{"compound": "clean (001)-oriented monoclinic HfO2 surface", "system": "Cl atom (bonded to Zr, and to 2 Hf of the surface) of intact adsorbed ZrCl4, 0.95 nm⁻² coverage", "method": "r2SCAN+rVV10", "remark": "the surface is metastable, as it has a lower form; partly dissociated, with a bond stretched by over 18%; a bond of the surface opens", "Cl–Zr bond length [Å]": 2.76, "shortest adsorbate–surface Cl–Hf distance [Å]": 2.63, "d_max(Cl–Hf_surf) [Å]": 2.94, "z coordinate relative to the highest non-hydrogen atom of the slab without adsorbate [Å]": 0.6}